Simulation summary

Calculations on gaseous HNC (name: hydrogen isocyanide) with binary-encounter-Bethe (BEB) theory on Hartree-Fock orbitals with an ωB97M-V threshold (remark: not checked against measurements) yield a total EI cross section (15 eV) of 0.274 Å², a total EI cross section (20 eV) of 1.10 Å², a total EI cross section (30 eV) of 2.25 Å², a total EI cross section (50 eV) of 3.31 Å², a total EI cross section (70 eV) of 3.61 Å² and a total EI cross section (100 eV) of 3.59 Å².
With binary-encounter-Bethe (BEB) theory on Hartree-Fock orbitals with an ωB97M-V threshold, we obtain for gaseous HfF2Cl2 (name: dichlorodifluorohafnium) (remark: not checked against measurements; Hartree-Fock's electronic state may differ from DFT's) a total EI cross section (15 eV) of 0.580 Å², a total EI cross section (20 eV) of 2.77 Å², a total EI cross section (30 eV) of 6.30 Å², a total EI cross section (50 eV) of 9.47 Å², a total EI cross section (70 eV) of 10.5 Å² and a total EI cross section (100 eV) of 10.6 Å².
With binary-encounter-Bethe (BEB) theory on Hartree-Fock orbitals with an ωB97M-V threshold, we obtain for gaseous OH (name: hydroxyl radical) (remark: not checked against measurements) a total EI cross section (15 eV) of 0.0442 Å², a total EI cross section (20 eV) of 0.306 Å², a total EI cross section (30 eV) of 0.889 Å², a total EI cross section (50 eV) of 1.50 Å², a total EI cross section (70 eV) of 1.74 Å² and a total EI cross section (100 eV) of 1.82 Å².
Calculations on gaseous i-C3F7CN (name: heptafluoroisobutyronitrile) with binary-encounter-Bethe (BEB) theory on Hartree-Fock orbitals with an ωB97M-V threshold (remark: not checked against measurements) yield a total EI cross section (15 eV) of 0.122 Å², a total EI cross section (20 eV) of 0.920 Å², a total EI cross section (30 eV) of 4.32 Å², a total EI cross section (50 eV) of 8.96 Å², a total EI cross section (70 eV) of 11.1 Å² and a total EI cross section (100 eV) of 12.3 Å².
With binary-encounter-Bethe (BEB) theory on Hartree-Fock orbitals with an ωB97M-V threshold, we obtain for gaseous CF3O (name: trifluoromethoxy radical) (remark: not checked against measurements) a total EI cross section (15 eV) of 0.0236 Å², a total EI cross section (20 eV) of 0.251 Å², a total EI cross section (30 eV) of 1.67 Å², a total EI cross section (50 eV) of 3.64 Å², a total EI cross section (70 eV) of 4.60 Å² and a total EI cross section (100 eV) of 5.15 Å².
With binary-encounter-Bethe (BEB) theory on Hartree-Fock orbitals with an ωB97M-V threshold, we obtain for gaseous SiF2Cl2 (name: dichlorodifluorosilane) (remark: not checked against measurements) a total EI cross section (15 eV) of 0.407 Å², a total EI cross section (20 eV) of 2.10 Å², a total EI cross section (30 eV) of 5.24 Å², a total EI cross section (50 eV) of 8.26 Å², a total EI cross section (70 eV) of 9.19 Å² and a total EI cross section (100 eV) of 9.30 Å².
Calculations on gaseous CoF4 (name: cobalt tetrafluoride) with binary-encounter-Bethe (BEB) theory on Hartree-Fock orbitals with an ωB97M-V threshold (remark: not checked against measurements; Hartree-Fock's electronic state may differ from DFT's) yield a total EI cross section (15 eV) of 0.0127 Å², a total EI cross section (20 eV) of 0.340 Å², a total EI cross section (30 eV) of 2.14 Å², a total EI cross section (50 eV) of 4.36 Å², a total EI cross section (70 eV) of 5.45 Å² and a total EI cross section (100 eV) of 6.08 Å².
With binary-encounter-Bethe (BEB) theory on Hartree-Fock orbitals with an ωB97M-V threshold, we obtain for gaseous RuOF4 (name: tetrafluorooxoruthenium) (remark: not checked against measurements; its ionization threshold is unsure; Hartree-Fock's electronic state may differ from DFT's) a total EI cross section (15 eV) of 0.101 Å², a total EI cross section (20 eV) of 0.627 Å², a total EI cross section (30 eV) of 3.06 Å², a total EI cross section (50 eV) of 6.04 Å², a total EI cross section (70 eV) of 7.41 Å² and a total EI cross section (100 eV) of 8.19 Å².
With binary-encounter-Bethe (BEB) theory on Hartree-Fock orbitals with an ωB97M-V threshold, we obtain for gaseous LaF3 (name: lanthanum trifluoride) (remark: not checked against measurements; Hartree-Fock's electronic state may differ from DFT's) a total EI cross section (15 eV) of 0.183 Å², a total EI cross section (20 eV) of 1.33 Å², a total EI cross section (30 eV) of 3.40 Å², a total EI cross section (50 eV) of 5.87 Å², a total EI cross section (70 eV) of 6.94 Å² and a total EI cross section (100 eV) of 7.42 Å².
Calculations on gaseous B2H6 (name: diborane) with binary-encounter-Bethe (BEB) theory on Hartree-Fock orbitals with an ωB97M-V threshold (remark: not checked against measurements) yield a total EI cross section (15 eV) of 0.400 Å², a total EI cross section (20 eV) of 1.89 Å², a total EI cross section (30 eV) of 4.06 Å², a total EI cross section (50 eV) of 5.66 Å², a total EI cross section (70 eV) of 5.91 Å² and a total EI cross section (100 eV) of 5.64 Å².
With binary-encounter-Bethe (BEB) theory on Hartree-Fock orbitals with an ωB97M-V threshold, we obtain for gaseous SO2 (name: sulfur dioxide) (remark: not checked against measurements) a total EI cross section (15 eV) of 0.178 Å², a total EI cross section (20 eV) of 0.915 Å², a total EI cross section (30 eV) of 2.53 Å², a total EI cross section (50 eV) of 4.18 Å², a total EI cross section (70 eV) of 4.79 Å² and a total EI cross section (100 eV) of 4.96 Å².
Calculations on gaseous HfF3(OH) (name: trifluoro(hydroxo)hafnium) with binary-encounter-Bethe (BEB) theory on Hartree-Fock orbitals with an ωB97M-V threshold (remark: not checked against measurements; Hartree-Fock's electronic state may differ from DFT's) yield a total EI cross section (15 eV) of 0.203 Å², a total EI cross section (20 eV) of 1.10 Å², a total EI cross section (30 eV) of 3.51 Å², a total EI cross section (50 eV) of 6.06 Å², a total EI cross section (70 eV) of 7.24 Å² and a total EI cross section (100 eV) of 7.80 Å².